Simulation summary

We ran DFT-PBEsol on the V<sub>Ag</sub><sup>0</sup> defect (site 1 of 3) in orthorhombic Ag5 Cu1 Sn2 (#25) (pure-element reservoirs, 32-atom supercell) and found that its defect formation energy is 0.42 eV. When a neutral V-on-Ta antisite in Ta2VC3 (P-3m1) (24-atom cell, from the pure elements) is calculated with LAK (remark: doubtful: it includes the strain energy of another functional's geometry), the defect formation energy is 0.16 eV. We ran DFT-PBE on the As<sub>i</sub><sup>0</sup> defect in cubic boron arsenide (32-atom simulation cell, As-rich chemical potentials) and found that its defect formation energy is 7.64 eV. When the V<sub>Au</sub><sup>0</sup> defect in fluorite-type purple plague (24-atom simulation cell, Au-rich chemical potentials) is calculated with DFT-r2SCAN, the defect formation energy is 3.38 eV. We ran r2SCAN+rVV10 on the Nb<sub>i</sub><sup>0</sup> defect in hexagonal Nb1 Te4 W1 (#187) (pure-element reservoirs, 24-atom supercell) (remark: doubtful: it includes the strain energy of another functional's geometry) and found that its defect formation energy is 1.05 eV. We ran DFT-PBE on the Ga<sub>i</sub><sup>0</sup> defect in trigonal Al3 Ga1 N4 (#156) (pure-element reservoirs, 32-atom supercell) (remark: doubtful: it includes the strain energy of another functional's geometry) and found that its defect formation energy is 9.87 eV. We ran PET-OMAD-S (machine-learned potential) on a neutral Zn vacancy (site 5 of 6) in Zn6S2Se3Te (P3m1) (36-atom cell, from the pure elements) and found that its defect formation energy is 1.54 eV. We ran DFT-PBE on the Bi<sub>i</sub><sup>0</sup> defect in trigonal As1 Bi1 Ca1 Zn2 (#156) (pure-element reservoirs, 30-atom supercell) and found that its defect formation energy is 2.66 eV. We ran DFT-PBEsol on the V<sub>Mo</sub><sup>0</sup> defect in orthorhombic Mo1 O4 Pt1 (#65) (pure-element reservoirs, 24-atom supercell) and found that its defect formation energy is 4.18 eV. We ran DFT-PBE on the V<sub>Ba</sub><sup>0</sup> defect (site 2 of 2) in orthorhombic Ba3 Hf1 O9 Ti2 (#25) (pure-element reservoirs, 30-atom supercell) (remark: doubtful) and found that its defect formation energy is 8.72 eV. When a neutral S vacancy (site 3 of 3) in Na2Cu4S3 (C2/m) (36-atom cell, from the pure elements) is calculated with DFT-PBEsol (remark: doubtful: it relaxed to a cell whose proportions differ from the given one's by over 8%), the defect formation energy is 2.62 eV. We ran PET-OMat-S (machine-learned potential) on the V<sub>Sn</sub><sup>0</sup> defect in wurtzite tin carbide (36-atom simulation cell, Sn-rich chemical potentials) and found that its defect formation energy is 6.11 eV. We ran SevenNet-0 (machine-learned potential) on the V<sub>La</sub><sup>0</sup> defect (7-fold site) in orthorhombic lanthanum dititanate (#36) (pure-element reservoirs, 44-atom supercell) and found that its defect formation energy is 11.90 eV. When the Li<sub>i</sub><sup>0</sup> defect in tetragonal In1 N3 Y2 (#139) (pure-element reservoirs, 30-atom supercell) is calculated with DFT-PBE (remark: doubtful: it includes the strain energy of another functional's geometry), the defect formation energy is 2.49 eV. When the H<sub>i</sub><sup>0</sup> defect in rhombohedral Mg2 O6 Sn1 Ti1 (#146) (pure-element reservoirs, 40-atom supercell) is calculated with DFT (LDA) (remark: doubtful: it includes the strain energy of another functional's geometry), the defect formation energy is 1.10 eV. We ran PET-OMat-S+D3(BJ) (machine-learned potential) on the V<sub>N</sub><sup>0</sup> defect (site 3 of 4) in monoclinic Al3 In1 N4 (#8) (pure-element reservoirs, 32-atom supercell) and found that its defect formation energy is 2.22 eV. When the O<sub>i</sub><sup>0</sup> defect in triclinic Bi3 S1 Sb1 Te5 (#1) (pure-element reservoirs, 30-atom supercell) is calculated with PBE+D3(BJ), the defect formation energy is -0.72 eV. When the V<sub>Si</sub><sup>0</sup> defect in rutile-type silica (Si-rich chemical potentials, 24 atoms per supercell, biaxial ε<sub>∥</sub> = -3.6% in (001)) is calculated with PET-OMat-S (machine-learned potential), the defect formation energy is 13.69 eV. When the H<sub>i</sub><sup>0</sup> defect in monoclinic Cs2 Mn1 Te2 (#15) (pure-element reservoirs, 30-atom supercell) is calculated with DFT (LDA) (remark: doubtful: it includes the strain energy of another functional's geometry), the defect formation energy is 0.59 eV. When the V<sub>O</sub><sup>0</sup> defect (next to 2 Ga and 1 In) in triclinic Al2 Ga1 In1 O6 (#1) (pure-element reservoirs, 30-atom supercell) is calculated with SevenNet-l3i5 (machine-learned potential), the defect formation energy is 2.84 eV. When the Se<sub>Pt</sub><sup>0</sup> defect (next to 3 S and 3 Se) in trigonal Pt3 S2 Se4 (#164) (pure-element reservoirs, 36-atom supercell) is calculated with optB88-vdW (remark: doubtful: it includes the strain energy of another functional's geometry), the defect formation energy is 1.93 eV. When a neutral Te interstitial in CdZnTe2 (P3m1) (36-atom cell, from the pure elements) is calculated with SevenNet-0 (machine-learned potential), the defect formation energy is 1.04 eV. We ran DFT-PBEsol on the V<sub>Ga</sub><sup>0</sup> defect in hexagonal Ga2 La1 (#191) (24-atom simulation cell, Ga-rich chemical potentials) and found that its defect formation energy is 2.11 eV. We ran SevenNet-l3i5 (machine-learned potential) on a neutral Zr-on-Si antisite (site 2 of 2) in ZrSi5N8 (I-4) (28-atom cell, from the pure elements) and found that its defect formation energy is -1.76 eV. When a neutral Al-on-In antisite (site 1 of 3) in InAlSb2 (P3m1) (36-atom cell, from the pure elements) is calculated with DFT-PBEsol (remark: doubtful), the defect formation energy is -0.14 eV. We ran DFT-PBE on a neutral N vacancy (next to 3 Ge) in Ge5SiN8 (I-4) (28-atom cell, from the pure elements) (remark: doubtful: it includes the strain energy of another functional's geometry) and found that its defect formation energy is 2.13 eV. We ran DFT (LDA) on a neutral In vacancy in InBP2 (R3m) (28-atom cell, from the pure elements) and found that its defect formation energy is -0.26 eV. When a neutral N-on-C antisite (site 1 of 2) in Ti4C3N (R-3m) (32-atom cell, from the pure elements) is calculated with DFT-PBEsol (remark: doubtful: it includes the strain energy of another functional's geometry), the defect formation energy is -2.05 eV. We ran optB88-vdW on a neutral Si vacancy (site 9 of 11) in GeSi11 (Cm) (36-atom cell, Ge-rich) (remark: doubtful: it includes the strain energy of another functional's geometry) and found that its defect formation energy is 2.85 eV. When a neutral S vacancy in Li2Be2GeS (P4mm) (24-atom cell, from the pure elements) is calculated with DFT (LDA) (remark: doubtful: it includes the strain energy of another functional's geometry), the defect formation energy is 3.71 eV. We ran TPSS on the V<sub>N</sub><sup>0</sup> defect (site 1 of 8) in monoclinic Al2 Ga9 In1 N12 (#8) (pure-element reservoirs, 24-atom supercell) (remark: doubtful: it includes the strain energy of another functional's geometry) and found that its defect formation energy is 3.47 eV. When the V<sub>Re</sub><sup>0</sup> defect (site 2 of 2) in monoclinic B8 Re3 W1 (#8) (pure-element reservoirs, 24-atom supercell) is calculated with MACE-MPA-0 (machine-learned potential), the defect formation energy is 5.11 eV.